Simulation summary

WC run on (001) aluminum monophosphide surface (space group P4_2/mnm), 7.8 Å thick film (remark: doubtful: it includes the strain energy of another functional's geometry) finished: surface energy σ = 0.9 J m⁻²
PBEsol run on MnPt3Cu (space group Cmcm), (001) surface, 7.7 Å film (remark: not the ground state) finished: surface energy σ = 2.3 J m⁻²
r2SCAN run on Au3Ag3Ga (space group P63/m), (10-11) surface, 7.6 Å film (remark: doubtful: it includes the strain energy of another functional's geometry) finished: surface energy σ = 1.1 J m⁻²
HSE06 run on (010) ScBiSe3 surface (space group P2_1/m), 5.9 Å thick film finished: surface energy σ = 0.6 J m⁻²
LDA run on (010) MoPd5 surface (space group Cmmm), 5.8 Å thick film (remark: doubtful: it includes the strain energy of another functional's geometry) finished: surface energy σ = 1.9 J m⁻²
OFR2 run on (100) Sc3AsTe surface (space group P2_1/m), 19.2 Å thick film (remark: doubtful: it includes the strain energy of another functional's geometry) finished: surface energy σ = 1.0 J m⁻²
HSE06 run on (110) Ir5InGa4 surface (space group P4/mmm), 4.2 Å thick film (remark: doubtful: it includes the strain energy of another functional's geometry) finished: surface energy σ = 1.9 J m⁻²
PET-OMAD-S (machine-learned potential) run on (110) TiWMoAl surface (space group F-43m), 6.6 Å thick film finished: surface energy σ = 2.3 J m⁻²
MACE-MPA-0 (machine-learned potential) run on (100) Y2NBi surface (space group P4/nmm), 11.3 Å thick film finished: surface energy σ = 0.9 J m⁻²
PBEsol run on (100) Ba3Pt7Ga2 surface (space group C2/m), 13.8 Å thick film finished: surface energy σ = 1.1 J m⁻²
r2SCAN run on (100) Fr2RbNbTe4 surface (space group I-42m), 13.8 Å thick film (remark: doubtful: the cells may differ in a second way, such as a distortion that only some of them made, so their differences needn't come from the stated change) finished: surface energy σ = 0.1 J m⁻²
PBEsol run on (110) Sc8RuCu2 surface (space group C2/m), 8.9 Å thick film finished: surface energy σ = 1.6 J m⁻²